DFT results

amorphous InGaZnO4 of low density (5.53 g/cm³), O atom (bonded to 2 In and 2 Ga; to 3 In and 1 Ga without the defect; 3.01 Å from the defect) at an O vacancy holding one H (charge -1; as H on metal; the missing O was bonded to 2 In, 1 Ga and 1 Zn; nearest metals Zn at 1.6 Å, In at 2.0 Å, In at 2.7 Å, Ga at 3.3 Å and Zn at 3.4 Å); DFT-r2SCAN (remark: not checked against measurements; a learned potential made the glass; metals trap two of the electrons, and in HSE06 such forms are almost never as stable as charge +1; includes a lasting rearrangement of the glass; without the cell's charged background, about 0.2 eV higher per unit of positive charge; with the core hole its sign may differ); initial-state chemical shift of the O 1s binding energy from its mean in the defect-free film: 0.12 eV; initial-state O 1s core-level shift (CLS) from the same atom's binding energy in the pristine structure: 0.19 eV